Calculated properties

TiTaAlC [P6_3mc, No. 186]
functional: BEEF-vdW
volume per atom: 14.1 Å3/atom

Pb2ZnSnTe4 [P4mm]
functional: GGA-PBEsol
volume per atom: 30.4 Å3/atom